Simulation summary

| Formula | Symmetry | Case | Functional | Calculated smallest direct gap [eV] |
|---|---|---|---|---|
| NaLi2Sb | Fm-3m | (110) surface, 7.2 Å film | HSE06 hybrid DFT | 0.936 |